PBEsol, with HSE06's band energies predicts that LiH (lithium hydride) [#225] has a hole transport lifetime τ_tr of 58 fs, a hole mobility μ_h along the most favorable axis, calculated with full matrix elements of 200 cm²/(V s), a m*_DOS,h (HSE06 bands) of 2.74 m0, a weighted hole mobility μ(m*_DOS/m_e)^(3/2) of 920 cm²/(V s) and an acoustic-phonon share of the hole resistivity (ρ_ac/ρ) of 45 %.
PBEsol, with HSE06's band energies gives CsAgAu2S2 [C2/m] a hole transport lifetime τ_tr of 16 fs, a hole mobility μ_h along the most favorable axis, calculated with full matrix elements of 70 cm²/(V s), a m*_DOS,h (HSE06 bands) of 0.50 m0, a magnitude of the Seebeck coefficient at a hole concentration of 10¹⁸ cm⁻³ in that model of 410 μV K⁻¹, a weighted hole mobility μ(m*_DOS/m_e)^(3/2) of 20 cm²/(V s) and an acoustic-phonon share of the inverse hole mobility 1/μ_h (nearest 5%) of 5 %.